Formula; Space group; Case; Functional; Remark; Result
o-HfO2; Pca21; C–Ti defect pair (C_O–Ti_Hf), charge state +1, total spin 1/2, O site with CN = 3 (avg. O–Hf 2.10 Å), point group ≈ C1; DD-PBE0 on HSE06 geometries; "this charge is never the stable one; the electron may be partly the host's own"; "net spin on all the C atoms 0.62 electrons; net spin on all the Hf atoms 0.03 electrons; net spin on all the O atoms 0.22 electrons; net spin on all the Ti atoms 0.12 electrons"
diamond (C); -; substitutional Ni, q = -1, S = 3/2, approximately T_d symmetry; HSE06; -; "net spin on all the C atoms 1.55 electrons; net spin on all the Ni atoms 1.45 electrons"